Simulation summary

Calculations on solute La atoms in cubic nickel monoaluminide (NiAl) [Pm$\bar{3}$m] (Δμ$_{i}$ ≤ 0 and vacancy E$_{f}$ ≥ 0 as the only bounds on the rich limits, no limits from other compounds) with RPBE on r²SCAN geometries (remark: the same calculation in r2SCAN missed its lab check; may not be converged with the cell's size; this route is in doubt) yield a Q (V_Ni mechanism, equilibrium, Ni-rich, from the most stable site) of 5.38 eV and an activation energy for Ni-vacancy-mediated diffusion at equilibrium under Al-rich conditions, referenced to the most stable site of 2.26 eV.
Calculations on a-In-Ga-Sn-O (In:Ga:Sn = 4:1:1) containing an H_i defect (155-atom supercell, sample 4) with DD-PBE0 + transition-state theory with r²SCAN prefactors (remark: a learned potential made the glass; the activation energy is too high, to judge by measurements on In-Ga-Zn oxides) yield an E$_{a}$(D) of the defect (q = +1, 100–400 °C) of 1.50 eV and a log₁₀(D₀ / cm² s⁻¹) for charge state +1, 100–400 °C of -0.7.
Calculations on Si on Al's site next to interstitial H in alpha-Al2O3 [R-3c] (net spin 0 μB at charge 0 and 1 μB at charge -1) with DD-r²SCAN (remark: such values missed their lab check) yield a photon energy of vertical emission on electron capture at charge 0, if radiative of 0.67 eV, a vertical optical transition energy for electron ionization at q = -1 of 4.57 eV, a vertical emission energy for radiative hole capture at charge state -1 of 5.58 eV and a vertical photoionization energy for hole emission from charge state 0 of 9.47 eV.
With r²SCAN-D4/SMD//B3LYP-D4, we obtain for the aqueous cleavage of the Si-Ge bond of SiH2(OH)-GeH3 (a cluster model of SiGe) by F⁻ (3 further explicit waters, etchant at 1 mol/L, associative path) (remark: this method missed its lab check; no saddle was found, so a constrained structure stands in for it) a Gibbs free energy of the first transition state (Si-F bond formation) relative to the separated reactants at 25 °C of 30.5 kJ mol⁻¹.
With PBEsol (partly with r²SCAN force constants) + T-matrix and Boltzmann transport, we obtain for P on N's site in beta-Si3N4 [P63/m] (6h N site, charge -2, P relaxed off the site, no free-carrier scattering, 1e20 defects/cm³, averaged over directions) (remark: the same calculation in r2SCAN missed its lab check on dopants that give free carriers; the defect's scattering is probably a little low; this method makes the pure crystal's conductivity far too high) a κ$_{L}$ (300 K, defect IFC perturbation only) of 73.8 W/mK.
Calculations on an N atom (bonded to H and 2 C) of intact adsorbed pyrrole on bare Ge(100) in the p(2×2) buckled-dimer reconstruction (surface concentration Γ = 0.78 nm⁻²) with HSE06 ΔSCF on r²SCAN+rVV10 geometries (remark: not checked against measurements; less sure, as electrons probably drifted into a level that the hole pulls down) yield a core-level N 1s binding-energy shift (relative to N bonded to H and 2 C in gaseous pyrrole) of -0.68 eV.
Calculations on the etch step H2O2(g) → H2O (near the surface, with no covalent bond to it) + O (on the site's neighbour Si and a further Si), with the surface's Si-Si and P-Si parted (the first reaction of H2O2 near the Si-Si back bond of (*Si)2(*SiH)SiH; doped with P; P in place of a subsurface Si, two bonds from the site) on hydrogen-passivated Si(100)-2×1 surface with one hydrogen atom on each dimer atom (periodic slab with a lateral area of 1.18 nm²) with r²SCAN+rVV10 (remark: not checked against measurements; a state is metallic, and so sensitive to the k-mesh; for very heavy doping, and the dopant's effect is uncertain by about 0.1 eV) yield a ΔE (separated reactants → product) of -3.93 eV.
Calculations on the reaction Ti-O + H2 → Ti-H + H-O of one molecule with one Ti-O bond in non-crystalline SrTiO$_{3}$ (for one 1.79 Å Ti–O bond chosen for a low-energy transition state, attacked Ti bonded to 5 O, leaving O bonded to 1 Ti and 3 Sr at 108°, 119° and 131° to that bond) with transition-state theory on r²SCAN+rVV10 (remark: not checked against measurements; a learned potential made the glass; other bonds change too; the search is unsure in glasses with a metal; reducing the cations instead may be far more favourable; includes the molecule's move from another atom, where it may react more easily; the attacked bond doesn't fully break; no tunnelling or back reaction) yield a log₁₀ of the elementary-step rate constant in s⁻¹ once the molecule has reached the bond, at 400 °C of 10.1 and a log₁₀ of the elementary-step rate constant in s⁻¹ once the molecule has reached the bond, at 900 °C of 11.2.
With r²SCAN+rVV10, we obtain for (001)-oriented polar orthorhombic Hf$_{0.5}$Zr$_{0.5}$O$_{2}$ (space group Pca2_1) between short-circuited titanium-terminated TiN(111) electrodes (ordered alloy, 10 cation layers thick, TiN (NaCl structure) strained to the film's in-plane lattice, single-domain state, abrupt interfaces, polarization zero at cubic fluorite) (remark: not checked against measurements; the film became distorted at an interface) an out-of-plane E-field in the film (negative if depolarizing) of -2.1 MV/cm.
Calculations on Be on the Ge site in rutile germanium(IV) oxide [P4$_{2}$/mnm] with r²SCAN with HSE06 band edges (remark: a further charge may be stable) yield a highest thermodynamically stable charge state of 0.00 e and a lowest stable defect charge state of -2 e.
Calculations on a free-standing (101) film of 6 cation layers cut from tetragonal (P42/nmc) ZrO2 (indexed on a 3.6 × 3.6 × 5.2 Å cell, with 2 H2O taken up on each face, doped with 2 Al for Zr and 1 O vacancy per 45 Å² cell, dopants in the outermost cation layer) with r²SCAN+rVV10 (remark: not checked against measurements; includes a lasting rearrangement of the host; sensitive to the arrangement of H; the k-mesh can miss a band edge) yield an ionisation potential of the dopant-side surface of 7.11 eV, a far-side ionization potential (IP) of 6.88 eV, a dopant-side electron affinity of 2.52 eV, an E$_{EA}$ at the face opposite the dopant side of 2.30 eV and a computed E$_{gap}$ (counting any surface states) of 4.6 eV.
Calculations on the recoil ejection of HfF from the surface of hydroxylated monoclinic HfO2(001), with 7.6 bridging OH per nm², then modified (added HF: 0.9 per nm²) (single trajectory, recoil energy 18.02 eV, whole HfF group kicked along the outward surface normal, 6 Hf–O bonds to the surface, group's Hf atom 1.90 Å below the topmost atom, 1.06 nm² cell, 0 K) with r²SCAN molecular dynamics (remark: may be off, as the trajectory didn't conserve energy well) yield a ΔE$_{pot}$ at 276.21 fs of 11.40 eV.
Calculations on Pd on B's site in zinc-blende BP [F-43m] with r²SCAN with HSE06 band edges (remark: a charge may not be stable) yield a highest thermodynamically stable charge state of 2 e.
Calculations on cation–anion co-doped tetragonal Hf$_{0.5}$Zr$_{0.5}$O$_{2}$ (P42/nmc) with Al on 3.12% of cation sites and H on 1.56% of anion sites (no applied stress, one SQS realization with cell contents Zr$_{16}$Hf$_{15}$AlO$_{63}$H) with r²SCAN+rVV10 yield an effective number of nearest neighbors of Al of 4.0, a mean bond distance of Al to its bonded neighbours of 1.823 Å, an effective number of nearest neighbors of Hf of 6.6, a mean bond distance of Hf to its bonded neighbours of 2.132 Å, an effective number of nearest neighbors of Zr of 6.6 and a mean bond distance of Zr to its bonded neighbours of 2.149 Å.
Calculations on an O atom (bonded to 2 In and 1 Zn at 1.93 to 2.19 Å) in amorphous In-Zn mixed oxide with a molar In-to-Zn ratio of 1:1 (defect-free, melt-quenched sample 6) with HSE06 on r²SCAN geometries (remark: such values missed their lab check; a learned potential made the glass) yield a ¹⁷O quadrupolar coupling constant C_Q of 5.31 MHz.
Calculations on Ia-3 In$_{2}$O$_{3}$ with 4.8×10²⁰ H atoms/cm³ occupying 1.04% of the O positions (periodic neutral impurities, r2SCAN lattice of the undoped host, spin-orbit coupling neglected) with r2SCAN meta-GGA (remark: the same calculation in HSE06 missed its lab check) yield a Fermi level with the valence band maximum set to zero of 2.534 eV, an absorption-edge blueshift of 0.897 eV, an optical effective mass of electrons m*$_{opt}$ of 0.348 mₑ and a Drude plasma frequency of 1.38 eV.
With harmonic transition-state theory on rev-vdW-DF2, we obtain for the reaction SiI3OCH(CH3)2* → SiI2OCH(CH3)2* + I* on Si/Ti-terminated Ti5Si3(0001) (remark: this method missed its lab check on barriers; the program warned about an electronic state; an adsorbate has partly split; it probably has a faster way to split) a log10(k$_{f}$/s⁻¹) at 200 °C of 11.5, a log10(k$_{f}$/s⁻¹) at 300 °C of 11.7 and a log10(k$_{f}$/s⁻¹) at 400 °C of 11.8.
With CCSD(T)//ωB97X-D3(BJ), we obtain for the WCl$_{2}$Br$_{2}$⁺ + Cl + 2e⁻ channel in electron ionization of gaseous WCl$_{3}$Br$_{2}$ (remark: not checked against measurements; some of this molecule's thresholds have a large triples correction) a thermochemical reaction threshold ΔE(0 K) of 10.63 eV.
Calculations on a Ga atom (bonded to 5 O; to 4 O without the defect; 2.76 Å from the defect) at an O vacancy holding one H (charge -1; as H on metal; the missing O was bonded to 2 In and 1 Zn; nearest metals In at 1.5 Å, In at 1.8 Å, Zn at 2.1 Å, Ga at 3.3 Å and Zn at 3.5 Å) in underdense amorphous InGaZnO$_{4}$ of density 5.24 g/cm³ with HSE06 on r²SCAN geometries (remark: such values missed their lab check; a learned potential made the glass; it may ionize in a larger cell; metals trap two of the electrons, and in HSE06 such forms are almost never as stable as charge +1) yield a ⁷¹Ga quadrupolar coupling constant C_Q of -22.9 MHz.
Calculations on an O atom (bonded to 2 Ga and 1 Zn; 2.78 Å from the defect) at interstitial H (charge +1; as a hydroxyl; nearest metals Zn at 2.3 Å, Ga at 2.4 Å, Zn at 2.5 Å, Ga at 2.6 Å and Zn at 3.1 Å) in amorphous In-Ga-Zn-O (In:Ga:Zn = 1:1:4) with LAK on r²SCAN geometries (remark: such values missed their lab check; a learned potential made the glass; includes a lasting rearrangement of the glass) yield a ¹⁷O quadrupolar coupling constant C_Q of 5.39 MHz.
Calculations on an O atom (of a hydroxyl; neighbours In at 2.19 Å (which has 5 O), In at 2.31 Å (6 O), In at 2.47 Å (5 O); H at 0.974 Å; 0.97 Å from the defect) at interstitial H (charge +1; as a hydroxyl; nearest metals In at 2.6 Å, In at 2.7 Å, In at 3.1 Å, In at 3.3 Å and In at 3.4 Å) in amorphous In$_{2}$O$_{3}$ (a-In$_{2}$O$_{3}$) (spectrum broadened by 1 eV, photon energies calibrated using the experimental ZnO peak) with r²SCAN with a full core hole (remark: not checked against measurements; a learned potential made the glass; includes a lasting rearrangement of the glass) yield an O K-edge XAS peak cross-section (1st of 2 peaks) of 1.05 Mb and an O K-edge XANES peak height (absolute cross section, 2nd of 2 peaks) of 1.11 Mb.
Calculations on the reaction Ga(C2H5)3(g) + NH2* → NH(Ga(C2H5)2)* + C2H6(g) (exchange with a surface group; the two bonds swap partners) at a surface Al atom on otherwise H-covered AlN(0001) (H on three top atoms in four, a neighbouring Al bears H, 1.00 nm² cell) with transition-state theory on r²SCAN+rVV10 (remark: not checked against measurements; a higher saddle may lie on the way; a lower path may exist; the saddle covers only a later part of the step; the saddle may be that of another motion; the surface rearranged as it relaxed) yield a log10 of the rate constant in s⁻¹ from an intermediate at 1100 °C of 9.0, a log10 of the rate constant in s⁻¹ from an intermediate at 1350 °C of 9.7 and a log10 of the rate constant in s⁻¹ from an intermediate at 1600 °C of 10.2.
With HSE06 hybrid DFT, we obtain for oxygen-vacancy–hydrogen complex near the interface of an amorphous Al$_{2}$O$_{3}$ film on amorphous SiO$_{2}$ (d$_{int}$ = 2.1 Å (in a-Al$_{2}$O$_{3}$, from interface #1)) (remark: one site in one model; an unsure charge correction; a lower structure may be missing; not checked against measurements) a passivation reaction energy referenced to H$_{2}$ molecules, with the Fermi level at mid-gap of amorphous Al$_{2}$O$_{3}$ (negative = exothermic) of 0.16 eV.
With optB86b-vdW on r²SCAN geometries, we obtain for Sc diffusing by the vacancy mechanism in hexagonal AlTa$_{2}$C [P6$_{3}$/mmc] (begun from Sc on an Al site and an Al vacancy, lowest pair configuration with Sc relocated to an Ta site) (remark: not checked against measurements; activation energies built on it missed their lab check) an activation energy for migration within the (001) plane of 1.08 eV and an energy of the highest solute–vacancy exchange transition state above the lowest-energy solute–vacancy pair of 1.08 eV.
Calculations on an unsupported 8-cation-layer Hf$_{0.5}$Zr$_{0.5}$O$_{2}$ (101) slab cleaved from the centrosymmetric orthorhombic Pbcn phase (orientation given in the axes of a 4.9 × 5.7 × 5.2 Å cell, Hf planes alternating with Zr planes, 3 H$_{2}$O per surface, in-plane cell area 41 Å²) with r²SCAN+rVV10 (remark: not checked against measurements) yield a mean cation–anion bond length in cation layer 1 (numbered from the surface, average of the two faces) of 2.082 Å, a mean cation–anion bond length in cation layer 2 (numbered from the surface, average of the two faces) of 2.088 Å, a mean cation–anion bond length in cation layer 3 (numbered from the surface, average of the two faces) of 2.090 Å and a mean cation–anion bond length in cation layer 4 (numbered from the surface, average of the two faces) of 2.091 Å.
With r2SCAN meta-GGA, we obtain for a-In-Zn-O (In:Zn = 5:1) containing an O_i defect (site in which it sits as a peroxide ion with charge 0, one O having neighbours Zn, Zn, In at 2.02, 2.04, 2.26 Å and the other In, In at 2.14, 2.15 Å) (remark: a learned potential made the glass; not checked against measurements, and a related check on crystals missed; a single hole may be bound too weakly; one site in one model; includes a lasting rearrangement of the glass; in a larger cell the conduction band may take its electrons) a defect correlation energy U_eff of 0.77 eV.
With r²SCAN+rVV10, we obtain for a Si atom (in Cl5Si2; bonded to 3 Cl and Si) of reacted Si2Cl6 (split into Cl5Si2 (on Ge) and Cl (on Si)) on uncovered (100) face of Si$_{0.5}$Ge$_{0.5}$, reconstructed into asymmetric dimers with primitive (2×2) periodicity (surface concentration Γ = 0.82 nm⁻²) (remark: one random arrangement of the alloy; other products may be lower) a shortest Si–Cl bond of 2.02 Å, a maximum bond distance r$_{max}$(Si–Cl) of 2.10 Å, a bond distance R(Si–Si) of 2.35 Å and a z − z(top heavy atom of the adsorbate-free surface) of 2.8 Å.
With r²SCAN+rVV10, we obtain for a substrate-free ZrO$_{2}$ film with a thickness of 8 cation layers, cut parallel to the (011) plane of the polar Pca21 crystal (polar c axis, -1.5% in-plane biaxial strain, unpassivated) (remark: not checked against measurements; it may have no barrier to the lower form; only metastable) an effective co-ordination number of cation layer 7, counting inwards from the face with positive bound polarisation charge of 6.3 and an effective co-ordination number of cation layer 8, counting inwards from the face with positive bound polarisation charge of 5.3.
Calculations on gaseous Mg(NHMe)2 (name: bis(methylamido)magnesium) with G0W0@ωB97X-D3(BJ)//ωB97X-D3(BJ) yield a BE of occupied level 1 (levels counted from the highest, degeneracies grouped) of 8.2 eV.
Calculations on a Zn atom (bonded to 4 O; 2.58 Å from the defect) at interstitial H (charge +1; as a hydroxyl; nearest metals Zn at 2.4 Å, Zn at 2.4 Å, Zn at 2.5 Å, Zn at 2.6 Å and Zn at 2.7 Å) in amorphous In-Zn mixed oxide with a molar In-to-Zn ratio of 1:5 with r2SCAN meta-GGA (remark: such values missed their lab check; a learned potential made the glass; includes a lasting rearrangement of the glass) yield an electric quadrupole interaction constant C_Q(⁶⁷Zn) of 19.1 MHz and an EFG asymmetry parameter η of 0.18.
Calculations on the reaction MoO2I2* → MoO2I* + I* on Mo(321) precovered with 10.8 O per nm² (1.11 nm² cell) with r²SCAN+rVV10//rev-vdW-DF2 (remark: the same calculation in rev-vdW-DF2 missed its lab check on clean surfaces' barriers; the layer rearranges into a higher form than its reference, and a lower one may exist) yield an E$_{a}$,app (from the gas-phase reactant) of -3.58 eV and a ΔE$_{a}$,app (covered − clean), with gas-phase reference states of 4.06 eV.
With LC-ωPBE-D3(BJ)/SMD//B3LYP-D4, we obtain for the oxidation by aqueous H$_{2}$O$_{2}$ of the Si–Si bond in silicon modeled as a SiH$_{2}$(SiH$_{3}$)–SiH$_{3}$ cluster (single-step oxidation, etchant concentration 1 mol L⁻¹, no added explicit H2O) (remark: this method missed its lab check) an overall free-energy barrier ΔG‡ (25 °C, largest climb from the reactants or any earlier minimum) of 172.1 kJ mol⁻¹ and a log10 of the per-bond transition state theory rate in s⁻¹ at 25 °C in 1 M etchant of -17.4.